DFT results

formula; space group; case; measured; functional; bulk modulus [GPa]
C2 N1 Zr6; C2/m, #12; -; -; r²SCAN; 131
Zn3Ge5Re4O6N10; R3m; -; -; PBEsol; 241
Cu1 K1 Rb1 Se4 V1; F222, #22; -; -; r²SCAN; 20
TiNi3; P63/mmc; -; -; r²SCAN; 214
Ba15 Ir4 Lu15 O45 Sc1; P1, #1; -; -; r²SCAN; 125
Hg1 O1 S1; P1, #1; -; -; r2SCAN+rVV10; 29
Cu3 K1 Si5 Sr3; P3m1, #156; -; -; r2SCAN+rVV10; 54
Y2BiGaO7; Imma; -; -; r²SCAN; 175
Fe3 Pd1; Pm-3n, #223; -; -; r²SCAN; 173
Al3 Cr1 Mo1 Si1; C2, #5; -; -; r²SCAN; 140
Au1 In2; Fm-3m, #225; -; -; r²SCAN; 68
Ga1 Mn3 Pt4; I4/mmm, #139; -; -; r²SCAN; 182
Bi1 Pt1 Sb1; P3m1, #156; -; -; r2SCAN+D4; 46
Co3 Ir1; P-1, #2; -; -; r²SCAN; 247
SrCa2Al6C6; Pnma; -; -; r²SCAN; 132
C4 Sc4 Ta1; C2/m, #12; -; -; r²SCAN; 157
As1 K1 Re1 Te7 W5; P1, #1; -; -; r²SCAN; 43
Rb2Zn2ThSeS4; C2/c; -; -; r²SCAN; 27
Al7 Cr8 O48 Sb8 Tl1; Cmm2, #35; -; -; r²SCAN; 229
Mn1 O7 V2; C2/c, #15; -; -; r2SCAN+U; 122
Fe2SiO4 spinel; -; -; bulk modulus = 207 GPa (spinel); r2SCAN+U; 200
Br7 Cs6; P2/m, #10; -; -; r2SCAN+rVV10; 16
Cr2 Ni1 O7; C2/c, #15; -; -; r2SCAN+U; 54
Ga15 N16 Sc1; I-43m, #217; -; -; r²SCAN; 192
Cd1 Mg2 Te3; Cc, #9; -; -; r2SCAN+rVV10; 40
Co2Ni8Ge; C2/m; -; -; r²SCAN; 211
Lu2 Si4 Ta2 Ti1; Pnma, #62; -; -; r²SCAN; 148
O5 W1 Y1 Zn1; Pbam, #55; -; -; r²SCAN; 143
Ag3 Sr8 Te10; P-3m1, #164; -; -; r²SCAN; 35
B2 O4 Zn1; I-4, #82; no spin; -; r2SCAN+U; 201
Ag1 Se4 Ta28 Te4; P-42m, #111; -; -; r2SCAN+rVV10; 99
Bi1 La1 O2 Se1; I4_1/amd, #141; -; -; r²SCAN; 79